Computed values

Calculations on an O vacancy holding one H (charge 0; as H on metal; the missing O was bonded to 1 In, 1 Ga and 1 Zn; nearest metals Ga at 2.0 Å, In at 2.0 Å, Zn at 2.1 Å, Zn at 2.8 Å and Ga at 3.0 Å) in a-InGaZnO4 model prepared by cooling at 3 K/ps with LAK on r2SCAN geometries (remark: not checked against measurements; a learned potential made the glass; it may ionize in a larger cell; this form is never the stable one in HSE06) yield a second-moment width √M2 of the full In, Ga and H ESR hyperfine envelope of 157.9 mT, a residual In, Ga and H hyperfine-induced ESR width without the dominant nucleus (SD of the full spectrum about its centre) of 70.0 mT and a spin delocalization (participation ratio, fraction of the ~170-atom cell) of 0.051.
With r2SCAN, we obtain for an O vacancy (charge +1; the missing O was bonded to 3 Ga; nearest metals Ga at 1.5 Å, Ga at 1.9 Å, Ga at 2.2 Å, Ga at 3.2 Å and Ga at 3.6 Å) in amorphous gallium-zinc oxide (5:1 Ga:Zn) (remark: not checked against measurements; a learned potential made the glass; this form is never the stable one in HSE06) a second-moment width √M2 of the full In, Ga and H ESR hyperfine envelope of 70.4 mT, a residual In, Ga and H hyperfine-induced ESR width without the dominant nucleus (SD of the full spectrum about its centre) of 37.5 mT and a spin delocalization (participation ratio, fraction of the ~170-atom cell) of 0.046.
Calculations on an O vacancy (charge +1; the missing O was bonded to 1 In, 2 Ga and 1 Zn; nearest metals Ga at 1.7 Å, Zn at 2.0 Å, Ga at 2.3 Å, In at 2.4 Å and Ga at 3.5 Å) in amorphous In-Ga-Zn-O (In:Ga:Zn = 1:4:1) with LAK on r2SCAN geometries (remark: not checked against measurements; a learned potential made the glass; this form is never the stable one in HSE06) yield a second-moment width √M2 of the full In, Ga and H ESR hyperfine envelope of 71.0 mT, a residual In, Ga and H hyperfine-induced ESR width without the dominant nucleus (SD of the full spectrum about its centre) of 3.9 mT and a spin delocalization (participation ratio, fraction of the ~170-atom cell) of 0.039.
Calculations on interstitial H (charge 0; as H on metal; nearest metals Ga at 2.1 Å, Ga at 2.1 Å, Ga at 2.6 Å, Ga at 3.0 Å and Ga at 3.1 Å) in amorphous indium-gallium oxide (1:5 In:Ga) with LAK on r2SCAN geometries (remark: not checked against measurements; a learned potential made the glass; this form is never the stable one in HSE06) yield a second-moment width √M2 of the full In, Ga and H ESR hyperfine envelope of 22.8 mT, a residual In, Ga and H hyperfine-induced ESR width without the dominant nucleus (SD of the full spectrum about its centre) of 7.7 mT and a spin delocalization (participation ratio, fraction of the ~180-atom cell) of 0.022.
With r2SCAN, we obtain for an O vacancy (charge +1; the missing O was bonded to 1 In, 1 Ga and 1 Zn; nearest metals Ga at 2.0 Å, Zn at 2.0 Å, In at 2.9 Å, Ga at 3.1 Å and Ga at 3.2 Å) in amorphous In-Ga-Zn-O (In:Ga:Zn = 1:2:1) (remark: not checked against measurements; a learned potential made the glass; this form is never the stable one in HSE06) a second-moment width √M2 of the full In, Ga and H ESR hyperfine envelope of 72.5 mT, a residual In, Ga and H hyperfine-induced ESR width without the dominant nucleus (SD of the full spectrum about its centre) of 11.8 mT and a spin delocalization (participation ratio, fraction of the ~170-atom cell) of 0.036.
With r2SCAN, we obtain for an O vacancy holding one H (charge 0; with one electron trapped on metals) in amorphous In-Ga-Zn-O (In:Ga:Zn = 1:1:2) (remark: not checked against measurements; a learned potential made the glass; such forms are almost never the stable ones; most sites may ionize in a larger cell) a standard deviation of the full EPR spectrum due to In, Ga and H hyperfine coupling, averaged over 12 sites of 316.4 mT, a narrowest overall EPR linewidth (standard deviation) from In, Ga and H hyperfine interactions across 12 sites of 24.1 mT, a square root of the second central moment of the full In, Ga and H EPR hyperfine pattern, maximum over 12 sites of 600.1 mT and a spread in overall ESR rms width from combined In, Ga and H hfs (1σ over 12 sites) of 203.9 mT.
Calculations on interstitial H (charge 0; as H on metal; nearest metals Zn at 1.9 Å, Zn at 2.5 Å, Ga at 2.5 Å, Zn at 2.7 Å and Ga at 3.0 Å) in amorphous In-Ga-Zn-O (In:Ga:Zn = 1:3:2) with HSE06 on r2SCAN geometries (remark: not checked against measurements; a learned potential made the glass; the structure isn't a minimum in HSE06; this form is never the stable one in HSE06) yield a second-moment width √M2 of the full In, Ga and H ESR hyperfine envelope of 20.4 mT, a residual In, Ga and H hyperfine-induced ESR width without the dominant nucleus (SD of the full spectrum about its centre) of 2.2 mT and a spin delocalization (participation ratio, fraction of the ~170-atom cell) of 0.026.
With LAK on r2SCAN geometries, we obtain for an O vacancy (charge +1; the missing O was bonded to 1 In and 2 Ga; nearest metals Ga at 1.8 Å, Ga at 2.1 Å, In at 2.3 Å, In at 3.1 Å and In at 3.5 Å) in amorphous indium-gallium oxide (2:1 In:Ga) (remark: not checked against measurements; a learned potential made the glass; it may ionize in a larger cell; this form is never the stable one in HSE06) a second-moment width √M2 of the full In, Ga and H ESR hyperfine envelope of 97.8 mT, a residual In, Ga and H hyperfine-induced ESR width without the dominant nucleus (SD of the full spectrum about its centre) of 64.2 mT and a spin delocalization (participation ratio, fraction of the ~180-atom cell) of 0.046.